First-principles data

| Formula | Space group | Case | Theory | Remark | Result |
|---|---|---|---|---|---|
| rhombohedral Bi2FeMnO6 | R3, #146 | -3% isotropic strain within the (0001) plane | SevenNet-l3i5 (machine-learned potential) | - | energy relative to the unstrained cell 9.100 meV/atom; mean in-plane stress, positive in tension -5.426 GPa |
| In2GaP2As | Imm2 | +1.5% biaxial strain in the (001) plane | GGA-PBE | - | energy relative to the unstrained cell 3.031 meV/atom; mean in-plane stress, positive in tension 1.280 GPa |
| WMoO6 | P4mm | -1% biaxial strain in the (001) plane | r2SCAN meta-GGA | - | energy relative to the unstrained cell 3.863 meV/atom; mean in-plane stress, positive in tension -4.122 GPa |
| Mg2CdHg3O6 | R3 | +2% biaxial strain in the (0001) plane, other dimensions held | CHGNet 0.3.0 (machine-learned potential) | - | energy relative to the unstrained cell 7.110 meV/atom; mean in-plane stress, positive in tension 3.552 GPa |
| orthorhombic As4Ga2In3P | Imm2, #44 | +2.25% shear deformation between [001] and [010] | PET-MAD-S 1.6+D3(BJ) (machine-learned potential) | - | energy relative to the unstrained cell 1.592 meV/atom; shear stress 0.930 GPa |
| orthorhombic GeO8Si3 | Pmmm, #47 | +2.4% biaxial strain parallel to (001), zero out-of-plane strain | rigid-ion Morse (force field) | - | energy relative to the unstrained cell 22.60 meV/atom; mean in-plane stress, positive in tension 16.51 GPa |
| rhombohedral La2NP | R-3m, #166 | -4.5% biaxial strain parallel to (0001), zero out-of-plane strain | vdW-DF2 | - | energy relative to the unstrained cell 66.26 meV/atom; mean in-plane stress, positive in tension -10.48 GPa |
| SnMoSe4 | - | sheet, +1.6% uniaxial strain in its plane, at right angles to a shortest lattice vector | DFT-LDA | doubtful | energy relative to the unstrained cell 1.442 meV/atom |